According to r²SCAN+rVV10, the reaction Nb-O + H2 → Nb-H + H-O of one molecule with one Nb-O bond in Nb2O5 in non-crystalline form (at one 2 Å bond picked as typical, with the attacked Nb bonded to 6 O, and the leaving O to 2 Nb at an angle of 163° to the bond, at the transition state) (remark: a learned potential made the glass; reducing the cations instead may be far more favourable; the attacked bond doesn't fully break; a higher saddle may lie on the way) has a distance of the departing oxygen atom from the attacked niobium atom of 2.29 Å, a Nb···H separation of the attacked centre and the guest molecule's attacking atom of 1.88 Å, a d(H_attacking–H_transferred) of 1.18 Å and an interatomic distance between the departing O and the migrating H of 1.08 Å.